{"compound": "CsNiCrF₆ (cesium nickel chromium fluoride)", "space_group": "#74", "method": "r²SCAN+U", "formation energy per atom [eV atom⁻¹]": -2.88}
{"compound": "intermetallic LiBa₂Ag₃Bi₄", "space_group": "#115", "method": "r2SCAN", "formation energy per atom [eV atom⁻¹]": -0.57}
{"compound": "GaGeO₃", "space_group": "#9", "method": "r2SCAN", "formation energy per atom [eV atom⁻¹]": -1.62}
{"compound": "WC-type WN", "experiment": "formation enthalpy = -24.5 kJ/mol, or -0.127 eV/atom (δ, WC-type, 298 K)", "method": "r2SCAN", "formation energy per atom [eV atom⁻¹]": -0.15}
{"compound": "Cs₁₀Mo₆N₁₅ (cesium molybdenum nitride)", "space_group": "#167", "method": "r2SCAN", "formation energy per atom [eV atom⁻¹]": -0.60}
{"compound": "Cd₆MnO₈ (cadmium manganese oxide)", "space_group": "#225", "method": "r2SCAN", "formation energy per atom [eV atom⁻¹]": -1.41}
{"compound": "ordered Sb₂Te₁.₅Se₁.₅", "space_group": "#8", "method": "r²SCAN+rVV10", "formation energy per atom [eV atom⁻¹]": -0.21}
{"compound": "Ba2MgCd6", "space_group": "P-3m1", "method": "r2SCAN", "formation energy per atom [eV atom⁻¹]": -0.27}
{"compound": "double perovskite OsPr₂LiO₆", "method": "r2SCAN", "formation energy per atom [eV atom⁻¹]": -2.65}
{"compound": "Sc₂N (scandium nitride)", "space_group": "#166", "method": "r²SCAN+rVV10", "formation energy per atom [eV atom⁻¹]": -1.47}
{"compound": "γ-Mg₂GeO₄", "method": "HSE06", "formation energy per atom [eV atom⁻¹]": -2.42}
{"compound": "Tl₃SiTe₃", "space_group": "#2", "method": "r²SCAN+rVV10", "formation energy per atom [eV atom⁻¹]": -0.31}
{"compound": "Ga₂Ge₂O₇", "space_group": "#14", "method": "r²SCAN+rVV10", "formation energy per atom [eV atom⁻¹]": -1.91}
{"compound": "intermetallic Ca₅Ga₃", "space_group": "#140", "method": "r2SCAN", "formation energy per atom [eV atom⁻¹]": -0.43}
{"compound": "Y₃Zr₂N₄ (yttrium zirconium nitride)", "space_group": "#164", "method": "rev-vdW-DF2", "formation energy per atom [eV atom⁻¹]": -1.71}
{"compound": "wurtzite LaN", "experiment": "LaN (Fm-3m): formation enthalpy = -72 kcal/mol, or -1.56 eV/atom (298 K)", "method": "r2SCAN", "formation energy per atom [eV atom⁻¹]": -1.50}